First-principles data

Compound, Symmetry, Method, Remark, ΔHf [eV atom⁻¹]
Pb₂MgS₃, P3̄m1, MS1, doubtful: it includes the strain energy of another functional's geometry, -0.78